Crystal  Method  Remark  Result  measured
W(110) on Y$_2$SiO$_5$(001) (X2 oxyorthosilicate type)  r²SCAN+rVV10 with HSE06 band edges  -  Schottky barrier to the conduction band 2.98 eV  -
Ru(10$\bar{1}$1) contact to 1L-MoTe$_2$  r²SCAN+rVV10 with HSE06 band edges  this method failed a lab check: a barrier's change between two contacts, against spectra  Schottky barrier to the conduction band 0.821 eV; Schottky barrier to the valence band 0.555 eV  -
cubic Mo$_3$Ga(111) contact to cubic Ge(111)  r²SCAN+rVV10 with HSE06 band edges  this method failed a lab check: a barrier's change between two metals on one substrate  Schottky barrier to the conduction band 0.531 eV; Schottky barrier to the valence band 0.140 eV  -
CoSi$_2$/Si(001) contact  r²SCAN with HSE06 band edges  this method failed a lab check: a barrier's change on adding atoms  Schottky barrier to the conduction band 0.611 eV; Schottky barrier to the valence band 0.508 eV  CoSi2 on Si: Schottky barrier for electrons = 0.64 eV (film, n-type Si, epitaxial CoSi2), Schottky barrier for holes = 0.45 eV (p-type)
tetragonal WSi$_2$(001) contact to trigonal SiO$_2$(01$\bar{1}$1)  r²SCAN+rVV10 with HSE06 band edges  this method failed a lab check: a barrier's change between two metals on one substrate  Schottky barrier to the conduction band 2.98 eV; Schottky barrier to the valence band 4.88 eV  WSi2 on SiO2 (amorphous): Schottky barrier for electrons = 3.9 eV (film, SiO2 electron affinity taken as 0.9 eV, C-V)
ReSi/Si(001) contact  r²SCAN with HSE06 band edges  -  Schottky barrier to the conduction band 0.659 eV; Schottky barrier to the valence band 0.460 eV  -
bcc Nb(110) contact to tetragonal CuGaS$_2$(103), lattice match 4  r²SCAN+rVV10 with HSE06 band edges  this method failed a lab check: a barrier's change between two metals on one substrate  Schottky barrier to the conduction band 1.21 eV; Schottky barrier to the valence band 0.975 eV  -
fcc Al(100) contact to orthorhombic SiS$_2$(010)  r²SCAN+rVV10 with HSE06 band edges  this method failed a lab check: a barrier's change between two metals on one substrate  Schottky barrier to the conduction band 1.10 eV; Schottky barrier to the valence band 2.78 eV  -
Al/AlAs(001) contact  r²SCAN with HSE06 band edges  this method failed a lab check: a barrier's change between two contacts on one III–V crystal; this method failed a lab check: a barrier's change between two nitrides or other such compounds on Si or Ge  Schottky barrier to the conduction band 0.863 eV; Schottky barrier to the valence band 1.13 eV  Al on AlAs: Schottky barrier for electrons = 0.97 eV (single crystal, film, (100) face, MBE (1x1) surface, IV), Schottky barrier for holes = 1.4 eV
tetragonal CuAl$_2$(101) contact to tetragonal AlGaAs$_2$(100) [zincblende (110)]  r²SCAN+rVV10 with HSE06 band edges  this method failed a lab check: a barrier's change between two metals on one substrate  Schottky barrier to the conduction band 0.826 eV; Schottky barrier to the valence band 0.924 eV  -
CuPd(110) on SrHfO$_3$(001) (orthorhombic perovskite type)  r²SCAN+rVV10 with HSE06 band edges  -  Schottky barrier to the conduction band 2.53 eV  -
Nb(110) on Zr-ended CaZrO$_3$(010) (orthorhombic perovskite type)  r²SCAN+rVV10 with HSE06 band edges  -  Schottky barrier to the conduction band 1.56 eV  -
P6/mmm YSi2(10-10) on R-3c TeO3(12-32)  r²SCAN+rVV10 with HSE06 band edges  this method failed a lab check: a barrier's change between two metals on one substrate  Schottky barrier to the conduction band -0.270 eV; Schottky barrier to the valence band 3.42 eV  -
cubic HoTe(100) contact to antiperovskite Na$_3$OCl(100)  r²SCAN+rVV10 with HSE06 band edges  this method failed a lab check: a barrier's change between two metals on one substrate; 4f levels left out  Schottky barrier to the conduction band -0.334 eV; Schottky barrier to the valence band 3.99 eV  -
Pb(111) contact to 1L-SnSe$_2$  r²SCAN+rVV10 with HSE06 band edges  this method failed a lab check: a barrier's change between two contacts, against spectra  Schottky barrier to the conduction band 0.0428 eV; Schottky barrier to the valence band 1.39 eV  -
P6222 NbGe2(10-11) on R-3c Al2O3(01-12), fit 4  r²SCAN+rVV10 with HSE06 band edges  this method failed a lab check: a barrier's change between two metals on one substrate  Schottky barrier to the conduction band 3.85 eV; Schottky barrier to the valence band 4.35 eV  -
Mn5Si3 on SiGe(110)  r²SCAN with HSE06 band edges  -  Schottky barrier to the conduction band 0.771 eV; Schottky barrier to the valence band 0.263 eV  -
kagome CoSn(0001) contact to rhombohedral YOF(0001), lattice match 2  r²SCAN+rVV10 with HSE06 band edges  this method failed a lab check: a barrier's change between two metals on one substrate  Schottky barrier to the conduction band 3.33 eV; Schottky barrier to the valence band 3.33 eV  -
Rh/AlGaSb$_2$(001) contact  r²SCAN with HSE06 band edges  this method failed a lab check: a barrier's change between two contacts on one III–V crystal; this method failed a lab check: a barrier's change between two nitrides or other such compounds on Si or Ge  Schottky barrier to the conduction band 0.591 eV; Schottky barrier to the valence band 0.257 eV  -
amorphous Hf0.6La0.4O1.8 on GaN  r²SCAN with hybrid band edges  a learned potential made the glass; this method failed a lab check: barrier for electrons  conduction-edge offset (barrier for electrons) 1.73 eV  -
Fm-3m Pt(100) on R-3m CuGaO2(01-12)  r²SCAN+rVV10 with HSE06 band edges  this method failed a lab check: a barrier's change between two metals on one substrate  Schottky barrier to the conduction band 1.44 eV; Schottky barrier to the valence band 1.01 eV  -
Rh/Ge(111) contact  r²SCAN with HSE06 band edges  -  Schottky barrier to the conduction band 0.665 eV; Schottky barrier to the valence band -0.0121 eV  Rh on Ge: Schottky barrier for electrons = 0.4 eV (300 K, n-type; average where reported values spread)
hexagonal TiSe(10$\bar{1}$0) contact to tetragonal AgAlSe$_2$(110)  r²SCAN+rVV10 with HSE06 band edges  this method failed a lab check: a barrier's change between two metals on one substrate  Schottky barrier to the conduction band 0.271 eV; Schottky barrier to the valence band 2.04 eV  -
cubic YMg(110) contact to cubic ScPdSb(110)  r²SCAN+rVV10 with HSE06 band edges  this method failed a lab check: a barrier's change between two metals on one substrate  Schottky barrier to the conduction band 0.347 eV; Schottky barrier to the valence band 0.0528 eV  -